{"formula": "Al7BN8", "sg": "Cm, no. 8", "case": "substitutional Co on the Al site (Co(Al)), chemically ordered alloy, 4b site, 4 N neighbors, mean bond length 1.90 Å", "xc": "HSE06", "nearest-neighbour distance dNN of Co (neighbour: N), charge +3 [angstrom]": 1.80, "magnitude of the Co displacement from its lattice site for defect charge +3 [angstrom]": 0.17, "nearest-neighbour distance dNN of Co (neighbour: N), charge +2 [angstrom]": 1.83, "magnitude of the Co displacement from its lattice site for defect charge +2 [angstrom]": 0.21, "nearest-neighbour distance dNN of Co (neighbour: N), charge 0 [angstrom]": 1.90, "magnitude of the Co displacement from its lattice site for defect charge 0 [angstrom]": 0.03}